Calculated properties

compound; symmetry; case; theory; remark; result
Ca2CuO3; Immm; -3% strain applied along the [100] axis; r2SCAN; -; "longest distance from Cu to its first shell of neighbours 1.940 Å; mean transverse strain 0.345 %"
BaCu3O4; Cmmm; +1.5% strain applied along the [001] axis; r2SCAN; doubtful: two programs disagree under PBEsol; longest distance from Cu to its first shell of neighbours 1.935 Å
Sc3NiCu2; Cmmm; -; r2SCAN; -; longest distance from Cu to its first shell of neighbours 2.823 Å
CuGeF6; P-1; (001) plane strained biaxially by -1%; HSE06; -; longest distance from Cu to its first shell of neighbours 1.937 Å
wurtzite-stannite MgCu2SiS4; -; -; r2SCAN; -; longest distance from Cu to its first shell of neighbours 2.320 Å
TaRuNiCu; Pmmm; -; r2SCAN; -; longest distance from Cu to its first shell of neighbours 2.745 Å
epsilon1-Cu3Ge; Pmmn; -0.5% uniaxial strain along [001]; r2SCAN; -; "longest distance from Cu to its first shell of neighbours 2.656 Å; mean transverse strain 0.193 %"
chalcostibite CuSbS2; Pnma; -0.5% biaxial strain in the (001) plane; r2SCAN; -; "longest distance from Cu to its first shell of neighbours 2.303 Å; strain normal to the (001) plane 0.440 %"
Cu2SnS3; Imm2; -; r2SCAN; -; longest distance from Cu to its first shell of neighbours 2.329 Å
orthorhombic CuGeO3; Pmma; (001) plane strained biaxially by +1%; r²SCAN+D3(BJ); not the ground state; "longest distance from Cu to its first shell of neighbours 1.938 Å; strain normal to the (001) plane -1.063 %"
NbCuNi6; Cmmm; at p = 4 GPa; r2SCAN; -; "longest distance from Cu to its first shell of neighbours 2.536 Å; change in volume -1.762 %"
K4Cu4SeS3; Imm2; +1.2% biaxial strain in the (010) plane; HSE06; -; "longest distance from Cu to its first shell of neighbours 2.464 Å; strain normal to the (010) plane -0.643 %"